DFT results

the reaction SiH3N(CH3)2* → SiH2N(CH3)2* + H* on Mo(111) by rev-vdW-DF2 (remark: not checked against measurements) → ΔE_rxn (species adsorbed separately) -1.57 eV
Ru(acac)3* + O* → Ru(CH3C(O)CHC(CH2)O)(acac)2* + OH* on Ru(0001), acac: acetylacetonate by rev-vdW-DF2 (remark: this method puts whole depositions too far uphill; an adsorbed state has a lower form, perhaps behind a barrier; close to its periodic image, so may depend on the cell's size) → ΔE_rxn (species adsorbed separately) -1.18 eV
amorphous SiO2 surface with an OH density of 4.1 nm⁻², reaction [C4H7O2]* + MoCl5 → Cl* + [C4H7O2]MoCl4 at a full inhibitor layer of butanoic acid (bound by nPrCOOH + OH* → C4H7O2* + H2O; 3.4 per nm²), slab cell with a surface area of 1.45 nm² by rev-vdW-DF2//r2SCAN+rVV10 (remark: not checked against measurements; one patch of a glass that a learned potential made; the separated products may be too high; the slab has a lower form) → ΔE_rxn (separated reactants → separated products) 0.08 eV
HCN* → CH* + N* on Ir(111) at a CH precoverage of 5.8 nm⁻², lateral cell area: 1.03 nm² by r2SCAN+rVV10//rev-vdW-DF2 (remark: not checked against measurements) → ΔE_rxn (species adsorbed separately) -0.60 eV
loss of one Cl atom from adsorbed Al(C2H5)Cl2 to the Al/Sc-terminated Al3Sc(111) surface, leaving Al(C2H5)Cl* and Cl* by optB88-vdW//rev-vdW-DF2 (remark: this method puts whole depositions too far uphill) → ΔE_rxn (species adsorbed separately) -0.16 eV
bond cleavage in NH3* yielding NH2* and H* on the Mo/N-terminated (001) facet of β-phase Mo2N by r2SCAN+rVV10//rev-vdW-DF2 (remark: not checked against measurements; the program warned about an electronic state) → ΔE_rxn (species adsorbed separately) -0.26 eV
loss of N(CH3)2 from surface-bound AlH2(N(CH3)2), giving AlH2* + N(CH3)2*, on Al/Ir-terminated IrAl(110) by RPBE//rev-vdW-DF2 (remark: this method puts whole depositions too far uphill; a bond is so stretched that an adsorbate may be little more than its pieces) → ΔE_rxn (species adsorbed separately) 1.20 eV
dissociation step acacH(ad) → acac(ad) + H(ad) on the Rh(111) facet, Hacac: acetylacetone (enol), acac: acetylacetonate by RPBE//rev-vdW-DF2 (remark: not checked against measurements) → ΔE_rxn (species adsorbed separately) -0.06 eV
Si(100)-(2×1) surface with every surface dimer terminated by one H per atom, etch step F2(g) → F (on a further Si and a further Si) + F (on a further Si), with the surface's Si-Si parted (the first reaction of F2 near the Si-Ge back bond of (*Ge)2(*SiH)SiH; Ge in place of two of the site's Si neighbours), A = 1.18 nm² per surface cell by ωB97M-V//r2SCAN+rVV10 (remark: not checked against measurements) → product energy with respect to the separated reactants -5.75 eV
the reaction HF* + O* → OH* + F* on W(110) by r2SCAN+rVV10//rev-vdW-DF2 (remark: not checked against measurements) → ΔE_rxn (species adsorbed separately) -0.40 eV